{"formula": "amorphous Al2O3 film with Mo(110) top and bottom electrodes and 6.2 × 10¹⁴ cm⁻² of extra oxygen", "case": "O atom (bonded to 3 Al at 1.77 to 1.87 Å; 4.7 Å into the amorphous Al2O3 from the electrode's outer plane) in a stack", "xc": "r²SCAN ΔSCF", "remark": "atoms' shifts narrowly missed their lab check; one small model of the interface; the stack has a lower, rebuilt form; the shift's zero is unsure by a few tenths of an eV", "O 1s CLS vs. mean BE in a-Al2O3 at 3–5.5 Å from the metal [eV]": 0.10}
{"formula": "o-HfO2(011) surface (polar Pca21 phase)", "case": "polar axis c, with water at a chemical potential of -1.5 eV from a free molecule's energy at 0 K, lowest termination found, mean of both sides, with H⁺ taken off on the polarization's positive face and H⁺ added on its negative one", "xc": "r²SCAN+rVV10", "remark": "this method missed its lab check", "surface energy [J/m²]": 1.72}
{"formula": "clean (100) surface of tungsten", "case": "one impact of a neutral 15 eV He atom, incident along the normal, on a line that passes 1.18 Å from W at the top and 1.37 Å from W 1.5 Å below the top, slab at 0 K, at the moment of the greatest force on the projectile", "xc": "RPBE on r²SCAN geometries", "remark": "not checked against measurements; one trajectory, not a mean", "potential energy change ΔE_pot from the resting slab and far-off projectile [eV]": 11.39}
{"formula": "the gas-phase protolysis IrF6 + CH3OH → Ir(CH3O)F5 + HF", "xc": "transition-state theory with Eckart tunneling on PBE0-D3(BJ)//ωB97X-D3(BJ)", "remark": "the same calculation in ωB97M-V missed its lab check on rates; strong spin-orbit coupling is left out", "log10 of the high-pressure-limit rate constant (cm³ molecule⁻¹ s⁻¹) at 100 °C": -26.9, "log10 of the high-pressure-limit rate constant (cm³ molecule⁻¹ s⁻¹) at 200 °C": -23.7, "log10 of the high-pressure-limit rate constant (cm³ molecule⁻¹ s⁻¹) at 300 °C": -21.6, "log10 of the high-pressure-limit rate constant (cm³ molecule⁻¹ s⁻¹) at 400 °C": -20.1}
{"formula": "Si(100)-(2×1) with one NH2 and one H coadsorbed on each dimer in a non-alternating arrangement along the row", "case": "surface N atom (bonded to 2 H and Si, and to Mg of the adsorbate; level with the adsorbate-free surface's top heavy atom; one of 2 alike) beside intact adsorbed MgCp2, θ = 0.85 nm⁻²", "xc": "PBEsol ΔSCF on r²SCAN+rVV10 geometries", "remark": "its lab check passed, but had no case like this; partly dissociated, with a bond stretched by over 18%", "N 1s XPS peak position on a binding-energy scale zeroed at the adsorbate-free surface's vacuum level and calibrated with one measured line [eV]": 402.64}
{"formula": "bond-breaking step that turns adsorbed CH3CHCH2 into adsorbed CH3CCH2 plus hydrogen adatom on N/Ti-terminated TiN(100)", "xc": "RPBE//rev-vdW-DF2", "remark": "not checked against measurements", "reaction energy for separately adsorbed reactants and products [eV]": 0.93}
{"formula": "amorphous Si3N4 slab terminated by NH2 (4.3 nm⁻²) and NH (4.3 nm⁻²)", "case": "Cl atom (bonded to Al; one of 3 alike) of intact adsorbed AlCl3, θ = 0.86 nm⁻²", "xc": "r²SCAN ΔSCF on r²SCAN+rVV10 geometries", "remark": "not checked against measurements; one small patch, and a learned potential made the glass; the surface is metastable, as it has a lower form", "ΔEB(Cl 2p3/2) relative to Al-bonded Cl in AlCl3 gas [eV]": -3.42, "Cl 2p3/2 binding-energy shift excluding final-state relaxation, relative to Cl bound to Al in gaseous AlCl3 [eV]": -2.28, "final-state contribution to the Cl 2p3/2 core-level shift relative to Cl bonded to Al in gas-phase AlCl3 [eV]": -1.14}
{"formula": "reaction Mo((CH3)3CN)(N(CH3)2)* → Mo((CH3)3CN)* + N(CH3)2* on Mo(111)", "xc": "optB88-vdW//rev-vdW-DF2", "remark": "the same calculation in rev-vdW-DF2 missed its lab check", "activation energy from the adsorbed reactant [eV]": 0.75}
{"formula": "K single atom + V_S(top) + V_S(bottom), nearest pair, in free-standing 1T-HfS2 monolayer", "xc": "rev-vdW-DF2 on r²SCAN+rVV10 geometries", "remark": "the same calculation in r2SCAN+rVV10 missed its lab check", "binding strength at the deepest site, measured from the isolated atom (positive if bound) [eV]": 2.38, "transition-state energy for penetration relative to the free atom [eV]": 0.31, "energy of the most strongly bound site measured from the adatom state on the pristine sheet [eV]": 0.28, "relative energy of the pass-through transition state (zero: adatom on pristine sheet) [eV]": 2.96}
{"formula": "GeO2 in non-crystalline form", "case": "reaction Ge-O + H2 → Ge-H + H-O of one molecule with one Ge-O bond, single typical site: bond length 1.76 Å, Ge under attack with 4 O neighbors, departing O with 2 Ge neighbors and a bond angle of 126°", "xc": "r²SCAN+rVV10", "remark": "barely checked against measurements; a learned potential made the glass; probably about 0.2 eV too low, to judge by coupled cluster on molecules; reducing the cations instead may be far more favourable", "transition-state energy relative to the gas-phase molecule and pristine glass [eV]": 2.01, "ETS − E(lowest state of the molecule beside the bond) [eV]": 2.09}
{"formula": "As1 Hg1 K1", "sg": "P63/mmc", "case": "geometry optimized at the r²SCAN level", "xc": "LAK", "remark": "without dispersion, so weakly bound layers or chains may lie too far apart; its Fermi surface is small, so slight doping could change this greatly; it has a gap, or nearly one, in some functional, so may be no metal", "(ρ₀λ)_a, constant mean free path [×10⁻¹⁶ Ω m²]": 320, "ρ₀λ product along c (constant mean free path approximation) [×10⁻¹⁶ Ω m²]": 5590, "ρλ product (constant mean free path, from the direction-averaged conductivity) [×10⁻¹⁶ Ω m²]": 467}
{"formula": "amorphous InGaZnO4 generated with a cooling rate of 270 K/ps", "case": "O atom (bonded to 2 Ga and 1 Zn; 2.50 Å from the defect) at interstitial H (charge -1; as a hydroxyl; nearest metals Zn at 2.5 Å, In at 2.5 Å, In at 2.7 Å, Zn at 2.7 Å and Zn at 2.8 Å)", "xc": "r2SCAN", "remark": "not checked against measurements; a learned potential made the glass; the structure isn't a minimum in HSE06; it may ionize in a larger cell; metals trap two of the electrons, and in HSE06 such forms are almost never as stable as charge +1; includes a lasting rearrangement of the glass; without the cell's charged background, about 0.2 eV higher per unit of positive charge; with the core hole its sign may differ", "O 1s binding energy shift in the initial-state approximation, relative to the O mean in the pristine film [eV]": 0.00, "initial-state contribution to the O 1s binding energy shift, referenced to the same atom with no defect present [eV]": 0.23}
{"formula": "W on Ru's site in amorphous Ru50Zr50", "case": "mean over sites", "xc": "r2SCAN", "remark": "not checked against measurements; a learned potential made the glass", "substitutional formation energy referenced to bulk W and bulk Ru [eV]": 1.46}
{"formula": "B2 IrAl", "sg": "Pm-3m", "xc": "r²SCAN + Boltzmann transport", "remark": "this method missed its lab check", "phonon-limited electron mean free path at 295 K, calculated as ρλ divided by the phonon-limited resistivity [nm]": 76.3, "current-weighted mean electron scattering length λ_mfp at 295 K [nm]": 128}
{"formula": "wurtzite ZnO with Na on 8.33% of the cation sites and Y on 8.33% of the cation sites", "case": "stress-free, one quasi-random Zn40Na4Y4O48 cell", "xc": "HSE06", "remark": "not checked against measurements", "static dielectric constant perpendicular to c at fixed strain": 8.45, "static dielectric constant parallel to c at constant strain, ε∥^S": 11.49}
{"formula": "gas-phase dissociative electron attachment e⁻ + RhMe(CO)3 → RhMe(CO)2⁻ + CO", "xc": "CCSD(T)//ωB97X-D3(BJ)", "remark": "not checked against measurements", "Eth (thermochemical, 0 K) [eV]": 0.06}
{"formula": "ZrF4···SiH3 pre-reaction complex for gas-phase abstraction leading to ZrF3 + SiH3F", "case": "multiplicity = 2", "xc": "r²SCAN-D4//ωB97X-D3(BJ)", "remark": "not checked against measurements", "relative enthalpy ΔH at 298 K (isolated reactants taken as zero) [kJ mol⁻¹]": -16.5}
{"formula": "bare RuAl (110) substrate", "case": "C atom (bonded to O and Cr, and to 2 Ru and Al of the surface; one of 4 alike) of intact adsorbed Cr(CO)6, θ = 1.00 nm⁻²", "xc": "RPBE ΔSCF on r²SCAN+rVV10 geometries", "remark": "not checked against measurements; at best metastable, as a reacted form is lower", "carbon 1s binding energy plus the work function of the adsorbate-free surface, relative to the 1s binding energy of carbon bonded to oxygen and chromium in Cr(CO)6 vapor [eV]": -3.38}
{"formula": "Al5Mo", "sg": "R-3c", "case": "Mo vacancy", "xc": "PBEsol", "remark": "the same calculation in r2SCAN missed its lab check on diffusion in compounds", "effective defect formation energy in the stoichiometric compound at 300 °C [eV]": 1.23}
{"formula": "gas-phase reaction SiBrI3 → SiBrI2 + I", "xc": "optB88-vdW//PBE0-D3(BJ)", "ΔHr(T = 298 K) [kJ mol⁻¹]": 251.9}
{"formula": "amorphous oxide with a metal composition of In:Ga:Zn = 1:4:1", "case": "H atom (neighbours Ga at 1.59 Å (which has 3 O), Ga at 1.92 Å (5 O); nearest O at 2.46 and 2.57 Å) at an O vacancy holding one H (charge 0; as H on metal; the missing O was bonded to 1 In and 3 Ga; nearest metals Ga at 1.8 Å, Ga at 2.0 Å, Ga at 2.4 Å, In at 2.5 Å and Ga at 3.3 Å)", "xc": "r2SCAN", "remark": "not checked against measurements; a learned potential made the glass; this form is never the stable one in HSE06", "isotropic hyperfine coupling a_iso(¹H) [MHz]": 1, "¹H hyperfine coupling tensor principal component (smallest in magnitude) [MHz]": 0.1, "¹H hyperfine interaction along the principal axis of second-strongest coupling [MHz]": 0.4, "principal value of A(¹H) with the largest magnitude [MHz]": 2.5}
{"formula": "SiO2(101) (α-cristobalite, 4.9 single silanols/nm²)", "case": "band of the rock of CH3 bonded to C (mixed with the wag of CH2 bonded to C and Si; C-C stretch of CH2 bonded to C and Si; the higher in wavenumber of 2 such; one mode per cell) at the reacting site after the step O-H* + Si(nPr)Cl3 → O-Si(nPr)Cl2* + HCl, simulation cell of 1.6 nm²", "xc": "PBEsol", "remark": "not checked against measurements; the product may have lower forms", "surface-normal component of the infrared intensity per cell [km/mol]": 0.0}
{"formula": "the gas-phase dissociative electron attachment e⁻ + NEt3 → CH3CH2N(CH2)CH2CH3⁻ + CH3", "case": "parent molecule: triethylamine", "xc": "ωB97M-V//ωB97X-D3(BJ)", "remark": "not checked against measurements", "Eth (thermochemical, 0 K) [eV]": 3.57}
{"formula": "gaseous trimethyl(methylcyclopentadienyl)platinum (Pt(MeCp)Me3)", "case": "C atom (bonded to 3 H and Pt; one of 3 alike), molecule in vacuo", "xc": "RPBE ΔSCF on r²SCAN+rVV10 geometries", "remark": "its lab check passed, but lacked some of these elements", "carbon 1s ionisation energy referred to the vacuum level and calibrated against one measured line [eV]": 289.25, "C 1s XPS peak shift in binding energy, referenced to C with 4 bonded H neighbours in CH4 vapour [eV]": -1.59}